GGA-PBEsol gives BiIn2O6Sb (R3) an effective mass of electrons of 1.20 m_0. BEEF-vdW predicts that Mg6S5Se (C2/m) (remark: doubtful) has an effective mass of electrons of 0.34 m_0.